Formula; Space group; Case; Theory; Remark; Result
bare Al(110) following chlorine adsorption, 8.9 × 10¹⁴ cm⁻² Cl added; -; removal of one surface atom as AlCl3(g), periodic surface cell, 0.90 nm² in area; r2SCAN+rVV10; "not checked against measurements; a rebuilt layer, which a real surface needn't reach; an upper bound"; removal energy (at the easiest site found, with any ligands taken from the surface) 1.44 eV
reaction AlH2(hfac)* → AlH2* + hfac* on Al-terminated θ-CuAl2(001); -; hfac: hexafluoroacetylacetonate; r2SCAN+rVV10//rev-vdW-DF2; "this method puts whole depositions too far uphill; the surface itself rearranges"; reaction energy (each species adsorbed separately) 0.03 eV
Cu(111) (clean surface); -; "reaction AlMe2(OiPr) → AlMe(OiPr)* + Me* (AlMe2(OiPr) = isopropoxodimethylaluminium) at a full inhibitor layer of acetic acid (bound by AcOH → C2H3O2* + ½ H2; 6.7 per nm²), less one molecule per cell,, 1.48 nm² of surface per supercell"; rev-vdW-DF2//r2SCAN+rVV10; "not checked against measurements; an unconfirmed saddle; the inhibitors move aside, over an unknown barrier"; "transition-state energy (relative to the separated reactants) 0.07 eV; activation barrier (from the adsorbed state) 1.04 eV; shift of the transition-state energy by the inhibitor (inhibited less uninhibited surface, each at its best site) 0.81 eV"
antipolar orthorhombic (Pbca) Hf0.5Zr0.5O2 with Nb on 6.25% of the cation sites and N on 3.12% of the anion sites; -; stress-free, one quasi-random Hf15Zr15Nb2O62N2 cell; HSE06 on r2SCAN+rVV10 geometries; not checked against measurements; energy relative to the polar Pca21 phase -8.6 meV per formula unit
a-HfF4; -; reaction Hf(CH3)3* + F* → Hf vacancy + HfF(CH3)3(g) at a top Hf atom (originally bonded to 6 F), periodic surface cell, 1.39 nm² in area; rev-vdW-DF2//r2SCAN+rVV10; "not checked against measurements; one site of one small amorphous model"; desorption energy of the etch product 1.84 eV
gaseous InH2(CF3); -; -; PBE0-D3(BJ); -; "dipole moment 2.66 D; HOMO energy -8.18 eV; calculated HOMO-LUMO gap 5.86 eV; zero-point energy 64.6 kJ/mol; standard entropy at 298 K 356 J/(mol K); harmonic wavenumber of the strongest infrared band 1156 cm-1"
amorphous Al2O3 surface bearing 7.2 OH groups per nm²; -; "bis(ethylcyclopentadienyl)ruthenium adsorbed on a full inhibitor layer of (dimethylamino)trimethylsilane (bound by SiMe3(NMe2) + H* → SiC3H9* + C2H7N; 2.7 per nm²), less one molecule per cell,, 1.11 nm² of surface per supercell"; transition-state theory on r2SCAN+rVV10; "not checked against measurements; one patch of a glass that a learned potential made; the slab has a lower form; with estimated vibrations"; "Arrhenius activation energy of molecular desorption (250 °C) 0.81 eV; log10 of the prefactor of molecular desorption in s⁻¹ (250 °C) 18.2; log10 of the rate constant of molecular desorption in s⁻¹ (150 °C) 8.6; log10 of the rate constant of molecular desorption in s⁻¹ (250 °C) 10.4; log10 of the rate constant of molecular desorption in s⁻¹ (350 °C) 11.7"
CaHfO3 perovskite; -; fully relaxed, space group Pnma; HSE06 on r2SCAN+rVV10 geometries; not checked against measurements; calculated band gap 6.17 eV
BuSH adsorbed on bare Ir(111); -; 0.98 intact molecules per nm²; r2SCAN+rVV10; -; "deformation energy of the surface 0.12 eV; deformation energy of the adsorbate 0.07 eV; interaction energy of the deformed adsorbate and surface -2.13 eV; nonlocal dispersion term of the adsorption energy -0.62 eV"
polycrystalline bcc Mo interconnect line with no liner; -; trench depth = 2 × width, 295 K, diffuse wall scattering, grains as long as the line is wide; r2SCAN + a Boltzmann-Landauer line model; "not checked against measurements; some of the line model's inputs missed their lab checks; the grain boundaries' resistance may not be converged"; "resistance per length (8 nm wide trench) 1770 Ω/μm; resistance per length (10 nm wide trench) 961 Ω/μm; resistance per length (15 nm wide trench) 323 Ω/μm; resistance per length (20 nm wide trench) 153 Ω/μm; resistance per length (50 nm wide trench) 16.0 Ω/μm"
gas-phase dissociative ionization e⁻ + Fe(C4H6)(CO)2 → Fe(CO)2 + 1,3-C4H6⁺ + 2 e⁻; -; ligand: butadiene; PBE0-D3(BJ)//ωB97X-D3(BJ); "not checked against measurements; a ground state's spin is unsure"; thermochemical threshold energy at 0 K 10.73 eV
Si; Fd-3m; primary knock-on silicon atom, PKA coordinated by 4 Si, 144-atom supercell, 0 K, recoil direction [-0.6 1 -0.49], 18° from the direction to a bonded neighbor, impact parameter 0.7 Å with the Si atom 2.2 Å ahead, single trajectory, PKA energy 14.3 eV; r2SCAN molecular dynamics; -; "distance of the struck atom from its site (at 3.43 fs) 0.34 Å; distance of the struck atom from its site (at 5.82 fs) 0.56 Å; distance of the struck atom from its site (at 8.52 fs) 0.77 Å; distance of the struck atom from its site (at 12.06 fs) 0.97 Å; distance of the struck atom from its site (at 17.61 fs) 1.12 Å; distance of the struck atom from its site (at 25.41 fs) 1.24 Å"
gaseous Ir(cod); -; name: (1,5-cyclooctadiene)iridium; ωB97M-V without VV10//ωB97X-D3(BJ); not checked against measurements; mean static electronic polarizability 18.9 Å³
adsorbed I atom on Ni(111); -; -; detailed balance with unit sticking on r2SCAN+rVV10//rev-vdW-DF2; the same calculation in rev-vdW-DF2 missed its lab check on binding energies; "log10 of the desorption rate constant in s⁻¹ (200 °C) -21.8; log10 of the desorption rate constant in s⁻¹ (300 °C) -15.6; log10 of the desorption rate constant in s⁻¹ (400 °C) -11.2"
dried non-crystalline SiO2 with strained, surface-exposed Si and free OH at an areal density of 1.4 nm⁻²; -; "C atom (in C8H11O2Si; bonded to H and 2 C; one of 5 alike) of reacted SiPh(OMe)3 (split into C8H11O2Si (on O) and CH3O (on Si)), adsorbed at a surface density of 0.69 × 10¹⁴ per cm²"; PBEsol ΔSCF on r2SCAN+rVV10 geometries; "not checked against measurements; one small patch, and a learned potential made the glass; the surface is metastable, as it has a lower form; other products may be lower"; core-level C 1s binding-energy shift (relative to C bonded to H and 2 C in gaseous SiPh(OMe)3, 1.39 and 1.39 Å from its heavy neighbours) -0.62 eV
a-In–Ga–Zn–O with cation ratio In:Ga:Zn = 1:3:2; -; "In atom (neighbours O at 2.10, 2.17, 2.23, 2.25, 2.33 and 2.33 Å; nearest metal Zn at 3.27 Å; 5.01 Å from the defect) at an O vacancy (charge +1; the missing O was bonded to 2 Ga and 1 Zn; nearest metals Ga at 1.7 Å, Ga at 1.7 Å, Zn at 2.6 Å, Ga at 3.3 Å and Zn at 3.5 Å)"; HSE06 on r2SCAN geometries; "a learned potential made the glass; this form is never the stable one in HSE06"; "net s spin on the atom (in its PAW sphere) 0.003 electrons; net p spin on the atom (in its PAW sphere) 0.002 electrons; net d spin on the atom (in its PAW sphere) 0.001 electrons"
the reaction CH2CHCH* → CHCHCH* + H* on Al/Rh-terminated RhAl(110); -; -; rev-vdW-DF2; -; "C-H distance in the transition state (breaking bond) 1.70 Å; magnitude of the transition state's imaginary frequency (rigid slab) 766 cm-1; net Bader charge on the adsorbate in the transition state -1.30 e; zero-point correction to the forward barrier -0.13 eV"
AlHF2 on Al/Ni-terminated NiAl(110); -; -; detailed balance with unit sticking on rev-vdW-DF2; this method missed its lab check on binding energies; "log10 of the desorption rate constant in s⁻¹ (200 °C) -2.5; log10 of the desorption rate constant in s⁻¹ (300 °C) 0.9; log10 of the desorption rate constant in s⁻¹ (400 °C) 3.2"
InGaZnO4; P2/m; Al–N complex (Al_Zn–N_O), Ga and Zn ordered in rows, charge +1, spin 1/2, on the O site with 2 Ga and 2 Zn at a mean 2.03 Å, about Cs symmetry, nucleus: O with 2 Ga at 1.92 Å, 1 Zn at 2.03 Å and 1 Al at 2.22 Å, 2.79 Å from the atom with the most spin; PBEsol on HSE06 geometries; -; "isotropic ¹⁷O hyperfine coupling a -14.6 MHz; axial ¹⁷O hyperfine coupling b (A∥ = a + 2b) -5.06 MHz; quadrupole coupling eQVzz/h of ¹⁷O 3.79 MHz; net spin on the atom (in its Voronoi cell) 0.030 electrons"
one Rh atom on free-standing monolayer 1H-TaS2 with one Ta vacancy; -; -; r2SCAN+rVV10 on rev-vdW-DF2 geometries; "this method missed its lab check; noisy, as this method makes the sheet falsely magnetic"; "binding energy (at its deepest site, against the free atom, positive if bound) 10.00 eV; energy relative to the free atom (at the transition state for passing through) -5.81 eV; energy relative to an adatom on the pristine sheet (at its deepest site) -6.03 eV; energy relative to an adatom on the pristine sheet (at the transition state for passing through) -1.84 eV"
hydrogen-terminated Si0.5Ge0.5 (100)-(2×1) with singly capped dimer atoms, modified by adding 1.6 × 10¹⁴ cm⁻² of HF; -; recoil ejection of SiF2 from the surface, kick along the outward normal to the group SiF2 as a whole, which has 1 Si-Si and 1 Si-Ge bonds to the surface and whose Si lies 1.45 Å below the highest atom, 1.22 nm² cell at 0 K; r2SCAN molecular dynamics; "not checked against measurements; the threshold for a recoil of one of its atoms alone could be quite different"; "threshold recoil energy 4.78 eV; ratio of the threshold recoil energy to the frozen-atom removal energy 1.37"
gaseous Zr(C6H10NO)2(NEt2)2 (C6H10NO has SMILES CN=C(C)C=C(C)[O-]); -; from the crystal with space group C2/c, 2 formula units per primitive cell; r2SCAN on an unrelaxed geometry taken from a crystal; -; energy of the S = 1 state relative to the S = 0 state 270 kJ/mol
gaseous RuCpMe; -; name: (cyclopentadienyl)(methyl)ruthenium; ωB97X-D3(BJ); -; zero-point energy 3.257 eV
amorphous TiO2 surface bearing 4.1 OH groups per nm²; -; "reaction O-H* + HfCl4 → O-HfCl3* + HCl at a full inhibitor layer of bis(dimethylamino)dimethylsilane (bound by SiMe2(NMe2)2 + H* → SiC4H12N* + C2H7N; 2.0 per nm²), surface cell area 1.46 nm², p = 10 Pa"; transition-state theory on optB88-vdW//r2SCAN+rVV10; "not checked against measurements; from a constrained structure, not a true saddle; one patch of a glass that a learned potential made; the products lie above the transition state; with estimated vibrations"; "Arrhenius activation energy of the reaction from the adsorbed state (250 °C) 0.53 eV; log10 of the rate constant of the reaction from the adsorbed state in s⁻¹ (250 °C) 8.0; log10 of the reaction probability per collision (250 °C) -0.1"
amorphous In-Ga-Zn oxide (In:Ga:Zn = 2:1:2); -; O atom (bonded to 1 In and 2 Zn at 1.82 to 2.09 Å), defect-free, quenched sample 2; r2SCAN with semicore states; "such values missed their lab check; a learned potential made the glass"; quadrupole coupling C_Q of ¹⁷O 5.24 MHz
wurtzite AlN; -; vacancy–H complex (v_N–H_i), charge +2, C3v symmetry, local vibrational mode: the only one, 2-fold degenerate; r²SCAN; the H fills the vacancy; harmonic wavenumber 962 cm-1
a shorted capacitor of polar (Pca21) ZrO2 (001) between Ti-ended TiN(111) electrodes; -; 6 cation planes thick, rock-salt TiN strained to fit the film, abrupt single-domain model, polarization counted from cubic fluorite; PBEsol on r2SCAN+rVV10 geometries; "not checked against measurements; the film is so thin that its interfaces distort its middle"; out-of-plane electric field in the film (negative if it opposes the polarization) -1.8 MV/cm
magnesium-doped tetragonal Hf0.5Zr0.5O2 (space group P42/nmc) with Mg on 3.12% of its cation sites and compensating vacancies on 1.56% of its O sites; -; Zr16Hf15MgO63 SQS supercell, one configuration, matched to the polar phase's (111) plane at -1% biaxial strain, own lowest-energy orientation; PBEsol; "the same calculation in r2SCAN+rVV10 missed its lab check; the tetragonal cell is distorted, and is tetragonal only on average"; energy relative to the polar Pca21 film 29.1 meV per formula unit
gaseous W(CO)4(PH3); -; name: tetracarbonyl(phosphine)tungsten; ωB97M-V//ωB97X-D3(BJ); -; "W 5d share of the orbital emptied by vertical ionization 66 %; O 2p share of the orbital emptied by vertical ionization 18 %; C 2p share of the orbital emptied by vertical ionization 10 %; root-mean-square radius of the orbital emptied by vertical ionization 1.9 Å"
W(110) (clean surface); -; "reaction Ru(EtCp)2 → Ru(EtCp)* + EtCp* (Ru(EtCp)2 = bis(ethylcyclopentadienyl)ruthenium) at a full inhibitor layer of 3-hexyne (bound by hexyne → C6H9* + ½ H2; 3.4 per nm²), surface cell area 1.48 nm², p = 10 Pa"; transition-state theory on optB88-vdW//r2SCAN+rVV10; "not checked against measurements; from a constrained structure, not a true saddle; its electronic state is in doubt; with estimated vibrations"; log10 of the rate constant of the reaction from the adsorbed state in s⁻¹ (250 °C) -72.0
periodic bulk crystal of NiCl2; R-3m; etch reaction NiCl2(s) + CF3COOH(g) → NiCl(CF3COO)(g) + HCl(g); r2SCAN+rVV10; -; overall reaction energy per atom removed 2.87 eV
OH-terminated disordered RuO2 layer on Ru(0001) at 3.8 OH/nm², modelling native ruthenium oxide; -; "tetrakis(dimethylamido)hafnium adsorbed on a full inhibitor layer of acetic acid (bound by AcOH + OH* → C2H3O2* + H2O; 3.8 per nm²), less one molecule per cell,, surface cell area 1.57 nm², p = 10 Pa"; transition-state theory on rev-vdW-DF2//r2SCAN+rVV10; "not checked against measurements; a better pose may have been missed; its electronic state is in doubt; one patch of a glass that a learned potential made; the reference layer relaxed to a lower form; with estimated vibrations"; log10 of the equilibrium fractional coverage by the intact molecule, ignoring reactions (250 °C) -7.6